Mn4Si5Zr2 (Ibam) | PBE | a 7.558 Å | b 15.84 Å | unit cell dimension c 5.058 Å
Zn2SnSe2Te (I4/mmm) | PET-OMat-S (machine-learned potential) | mean atomic volume 24.5 Å^3/atom
zirconium disulfide (ZrS2) (P-3m1) | PBE+D3(BJ) (remark: doubtful) | mean atomic volume 21.8 Å^3/atom
HfTaC2 (C2/m), C2/m order | PBEsol (remark: doubtful: it includes the strain energy of another functional's geometry) | total energy with respect to the Cm-ordered phase 3.598 meV per atom
B2C2NiSm2 (Ibam) | PBE | mean atomic volume 14.7 Å^3/atom
AuPd3 (Pm-3m), lattice parameters set to AuAg3 values | PBEsol | mean nearest-neighbour distance 2.866 Å | mean bond length between the Pd site and its 12 nearest neighbours 2.866 Å
FePt3 (P4/mmm), +1.6% uniaxial strain parallel to [001] | PBEsol | a 3.844 Å | unit cell dimension c 3.886 Å | density 18.54 g/cm^3 | mean nearest-neighbour distance 2.718 Å | distance from platinum to the closest atom in its first coordination shell 2.718 Å | longest Pt bond length in the first coordination shell 2.733 Å; vs experiment: unstrained FePt3 (isoferroplatinum, Pm-3m): density = 18.41 g/cm³ (calculated from X-ray cell)
AlMn2Zn (P4/mmm) | PBE | DOS near E_F (about ±0.2 eV) 0.681 states/eV per atom | average electron speed at the Fermi level 3.812 10⁵ m/s | spin polarisation near the Fermi level -46.00 % | maximum site-projected spin moment 2.462 μ_B
MoSTe3W (P3m1) | GW (G0W0 from PBE) | computed minimum direct band gap 1.151 eV
CuZr (Pm-3m) | revPBE | DOS near E_F (about ±0.2 eV) 1.431 states/eV per atom | average electron speed at the Fermi level 2.861 10⁵ m/s | maximum site-projected spin moment 0.000 μ_B
B4N3P (P-6m2) | GFN1-xTB (tight binding) (remark: doubtful: it relaxed to a cell whose proportions differ from the given one's by over 8%) | B_0 116 GPa
Ag2ClI (R-3m) | PBEsol | formation energy from the elements -0.36 eV per atom
Hf3Ti5Si8 (Pmm2) | r2SCAN | computed band gap 0.00 eV
CoNi2PtSi4 (Pm), -0.8% uniaxial strain parallel to [100] | PBE | a 5.194 Å | b 3.402 Å | unit cell dimension c 5.824 Å | density 7.805 g/cm^3 | mean nearest-neighbour distance 2.311 Å | distance from platinum to the closest atom in its first coordination shell 2.370 Å
rhombohedral barium titanate, under biaxial strain of +2% in the (0001) plane, other dimensions fixed | GW (G0W0 from PBEsol) | computed band gap 4.48 eV; vs experiment: unstrained BaTiO3 (P4mm): band gap = 3.25 eV
As3GaIn3Sb (Pmm2), (001) biaxial strain, ε = -1% | r2SCAN | mean atomic volume 28.3 Å^3/atom